First-principles data

TaScC$_{2}$ (space group #166) by DFT-PBEsol -> formation energy per atom -0.76 eV/atom
MoTaSe$_{4}$ (space group #8) by DFT (LDA) (remark: doubtful: it includes the strain energy of another functional's geometry) -> formation energy per atom -0.76 eV/atom